Formula  Symmetry  Case  Theory  Remark  Result
Cr23C6  Fm-3m  Ge-on-Cr substitution (12-fold site), 1 in every 23 substituted  vdW-DF3-opt2  -  electronic density of states near the Fermi level (within about 0.4 eV) 0.822 states/eV per atom
LaFe2Si  R-3m  (11-20) surface, 4.0 Å film  r2SCAN meta-GGA  -  mean nearest-neighbour (NN) spacing 2.519 angstrom; slab thickness between the outermost nuclei 2.122 angstrom; separation of the closest pair of atoms 2.366 angstrom
Pb7S5SeTe  Imm2  neutral S vacancy (site 3 of 5), 28-atom host supercell  r2SCAN meta-GGA  -  mean outward relaxation of the nearest neighbours around the defect -0.114 angstrom; maximum host-atom displacement 0.741 angstrom
La3Mn2N5(100) surface  Immm  d_slab = 5.4 Å  HSE06 hybrid DFT  not the ground state; doubtful: it includes the strain energy of another functional's geometry  E_surf 1.61 J m-2
TaPd3(100) surface  Pmmn  d_slab = 4.5 Å  r2SCAN meta-GGA  -  mean nearest-neighbour (NN) spacing 2.583 angstrom; slab thickness between the outermost nuclei 2.580 angstrom; separation of the closest pair of atoms 2.563 angstrom
Al2Ga2NPAs2  C2  -  GFN1-xTB (tight binding)  -  S-wave velocity of the polycrystalline material 2.921 km/s; Debye characteristic temperature from elastic data 360.7 K
Sn5Si7  Pmm2  neutral Si vacancy (site 3 of 7), 24-atom host supercell  DFT (PBEsol)  doubtful  M_tot per cell 0.266 Bohr magnetons; max. atomic spin moment m_s 0.027 Bohr magnetons
BeZnS2(010) surface  Pmn21  d_slab = 7.2 Å  HSE06 hybrid DFT  -  mean nearest-neighbour (NN) spacing 2.138 angstrom; slab thickness between the outermost nuclei 5.540 angstrom; separation of the closest pair of atoms 2.071 angstrom
Hf4ZrAl  P-6  -  RPA@r2SCAN  -  formation enthalpy -0.11 eV/atom
Rh8Al(110) surface  I4/mmm  d_slab = 11.3 Å  r2SCAN+D3(BJ)  -  vacuum work function 4.93 eV
In3Ga5Se5S3  P3m1  neutral antisite S on the Se sublattice (site 2 of 5), 64-atom host supercell  DFT-LDA  -  calculated largest eigenvalue gap in the neighborhood of the Fermi level 0.615 eV; calculated energy gap between occupied and unoccupied states 0.615 eV
Pb2CdS3  Cmcm  -  HSE12  -  calculated bandgap 1.29 eV